HSE06 predicts that oxygen vacancy near the a-Al₂O₃/a-SiO₂ interface (5.2 Å from interface 1 on the amorphous Al₂O₃ side) (remark: one site in one model; a metastable level; includes a wider rearrangement of the stack; this method missed its lab check) has a (+1/0) charge transition level above the a-Al₂O₃ VBM of 3.84 eV.